DFT results

* 4H-SiC, gallium-gallium pair (Ga<sub>Si</sub>–Ga<sub>Si</sub>), 4H polytype, charge -1, spin 1/2, on the hexagonal site of Si and the hexagonal site of Si, about Cs symmetry, nucleus: Si with 4 C at 1.83 to 1.89 Å, 1.83 Å from the atom with the most spin: r2SCAN on HSE06 geometries (remark: the isotropic part lacks core polarization) Si-29 contact hyperfine constant 17.3 MHz, b(²⁹Si) (A∥ = a + 2b) -0.18 MHz